Simulation summary

[r²SCAN] tetragonal CoHfNi2 in #123: magnetic moment per atom = 0.20 μB per atom
[r2SCAN+U] cubic CaCu3Ga2O12Ru2 in #201: volume = 10.0 Å3/atom